α-cristobalite SiO2(101) with 4.9 single silanols per nm², band of the O-H stretch of weakly hydrogen-bonded OH bonded to Si (the higher in wavenumber of 2 such; 2 modes per cell) at the reacting site before the step O-H* + Ir(EtCp)(cod) → O-Ir(cod)* + EtCpH (cod = 1,5-cyclooctadiene), 1.6 nm² cell by PBEsol (remark: such values missed their lab check in r2SCAN+rVV10) => intensity-weighted band center in the harmonic approximation 3588 cm⁻¹